First-principles data

With DFT (PBEsol), we obtain for CaZnCu$_4$ intermetallic (Cmmm) a mean distance from Cu to its 6 nearest neighbours of 2.497 Å.